With r2SCAN+rVV10//rev-vdW-DF2, we obtain for the dissociation of adsorbed MoO2(NH3)Br into adsorbed MoO2(NH2)Br and H on Mo/N-terminated β-Mo2N(001) (remark: the same calculation in rev-vdW-DF2 missed its lab check) an activation barrier from the adsorbed reactant of 0.54 eV. Calculations on a free-standing (101) slab of polar orthorhombic (Pca21) HfO2 with 8 cation layers (ε_biaxial = -3%, 1 OH⁻(ads) on P+ and 1 H⁺(ads) on P− per cell of area 34 Å², polar axis ∥ [001]) with r2SCAN+rVV10 (remark: not checked against measurements; sensitive to the arrangement of H) yield a vacuum level at the polarization's positive face minus that at its negative face of 0.08 eV. Calculations on gaseous HfCp(OMe)2⁻ (singlet, anion of: (cyclopentadienyl)dimethoxohafnium) with ωB97X-D3(BJ) (remark: more diffuse functions might bind the anion more; the ion is at best metastable) yield a Hirshfeld charge on the Hf atom of 0.21 e, a Hirshfeld charge on the cyclopentadienyl ligand of -0.49 e and a Hirshfeld charge on each methoxo ligand of -0.35 e. With rev-vdW-DF2//r2SCAN+rVV10, we obtain for the reaction [C4H9S]* + Ru(tmm)(CO)3 → [C4H9S]Ru(tmm)(CO)2* + CO (Ru(tmm)(CO)3 = tricarbonyl(trimethylenemethane)ruthenium) at a full inhibitor layer of diethyl sulfide (bound by Et2S → C4H9S* + ½ H2; 2.7 per nm²) on bare Cu(111) surface (slab cell with a surface area of 1.48 nm²) (remark: not checked against measurements; an unconfirmed saddle) a transition-state energy (relative to the separated reactants) of 1.36 eV and an activation barrier (from the adsorbed state) of 1.68 eV. With ωB97M-V//PBE0-D3(BJ), we obtain for the gas-phase reaction GaCl2(NHtBu) → GaCl2(NH2) + Me2C=CH2 (remark: not checked against measurements) a reaction enthalpy at 298 K of 63.8 kJ/mol, a Gibbs energy of reaction at 298 K and 1 bar of 12 kJ/mol, a Gibbs energy of reaction at 500 K and 1 bar of -25 kJ/mol and a Gibbs energy of reaction at 700 K and 1 bar of -63 kJ/mol. Calculations on substitutional N on the O site (NO) in indium gallium zinc oxide (InGaZnO4) (space group P2/m, no. 10) (cation-ordered model, O sublattice site surrounded by 3 In + 1 Zn at 2.12 Å on average, spin moment 1 μB at charge +4 and 2 μB at charge +3, higher-energy local minimum at charge +3) with DD-r2SCAN (remark: it has rearranged away from the named sites; one charge is never the lowest (negative U); an unsure charge correction; such barriers missed their lab check, and real ones can be far lower) yield a classical capture barrier from the configuration-coordinate curves (hole capture at charge +3) of 0.82 eV. With r²SCAN, we obtain for the asymmetric 61.9° grain boundary (1 -5 5)/(-7 -1 1) (Σ17) in CsCl-type ScAl (remark: a lower structure may exist; may depend on the cell's size) an excess volume per area of 0.33 Å, a shortest Al-Al distance of 2.52 Å, a shortest Al-Sc distance of 2.73 Å and a shortest Sc-Sc distance of 2.97 Å. Calculations on Zr on Si's site in β-Si3N4 (space group P63/m) (charge -1, spin 1/2, about Cs symmetry, nucleus: Zr with 5 N at 2.02 to 2.70 Å, part of the defect and with the most spin) with HSE (remark: hardly checked against measurements for such a metal; much of the isotropic part may be the PAW potential's error; the isotropic part is numerically unsure by about 3 MHz; the orbital term is left out, and may be large; the isotropic part lacks core polarization) yield a principal ⁹¹Zr hyperfine value (smallest in size) of 2.96 MHz, a principal ⁹¹Zr hyperfine value (middle in size) of 55.5 MHz and a principal ⁹¹Zr hyperfine value (largest in size) of 61.3 MHz.